DFT results

- free-standing TiO$_2$(110) thin film (rutile, P42/mnm, 6 cation layers), 2×1 cell, bare, 1 Ge_Ti per 38 Å² cell, dopants in the outermost cation layer: PBEsol on r2SCAN+rVV10 geometries (remark: not checked against measurements) solution energy (taking up rutile GeO2 and giving off rutile TiO2) 0.215 eV per Ge, Δ(E$_{vac}$,near − E$_{vac}$,far) on doping (faces near to and far from the dopants) 0.02 eV